First-principles data

Calculations on Zr3C2 (R-3m) with r²SCAN yield a bulk modulus B of 143 GPa.
With r2SCANh, we obtain for Bi11Sc12AsO48 (C2) a calculated bandgap energy of 2.45 eV.
With r²SCAN, we obtain for La8ReZn7C8 (Cm) a modulus of rigidity (G) of 21 GPa and a Young's modulus of 56 GPa.
Calculations on NaPt4Ga2 (P4_2/mnm) with r²SCAN yield a formation enthalpy of -0.58 eV atom⁻¹.
Calculations on the (110) surface of CaTaO2N (Pna21) with r²SCAN yield a surface energy σ of 1.53 J/m².
Calculations on the Ni3Sn-type GdAl3 (10-10) surface with r²SCAN yield a work function Φ of 3.24 eV.
With the study of a defect (r2SCAN, against HSE06's band edges), we obtain for Cu_In in In4Sn3O12 (P-1) a ΔHf of the defect at EF = E_VBM + Eg/2 in its most favorable growth limit of 1.49 eV.
Calculations on the (01-18) surface of SmBiTe3 (R3m) with r2SCAN+rVV10 yield a surface energy σ of 0.48 J/m².
Calculations on the Sr3Ga2O6 (01-12) surface (R3c) with r²SCAN (remark: perhaps lowered by a distortion) yield a surface energy σ of 1.01 J/m².
Calculations on YBi7V24O72 (C2) with r²SCAN yield a formation enthalpy of -2.33 eV atom⁻¹.
Calculations on TaFeP (Pnma) with r²SCAN yield a density of 11.92 g cm⁻³, an energy above the convex hull of competing phases of -47 meV/atom, a cohesive energy per atom of 6.07 eV atom⁻¹ and a total DOS at the Fermi energy of 0.23 per eV per atom.
Calculations on the (100) surface of Gd2Si2O7 (Pnma) with r²SCAN yield an adsorption energy of H2O at a cation site of -1.48 eV, an adsorption energy of NH3 at a cation site of -1.32 eV and an adsorption energy difference (H2O minus NH3) at a metal or metalloid cation site of -0.16 eV.
Calculations on the Fe3GaN (10-11) surface (R-3m) with r²SCAN (remark: on the FeGa side of (10−11), next to Fe and Ga) yield a r²SCAN co-adsorption energy of adjacent H2 fragments of -0.06 eV.
Calculations on ordered SiTe0.875S0.125 (P-1) with HSE yield a calculated band gap including spin-orbit coupling of 0.45 eV.
Calculations on PtAg40Au15 (P1) with r²SCAN yield a volume per atom of 17.3 Å³/atom.
With r²SCAN, we obtain for Er2Mo3Si4 (P2_1/c) a modulus of rigidity (G) of 108 GPa and a Young's modulus of 267 GPa.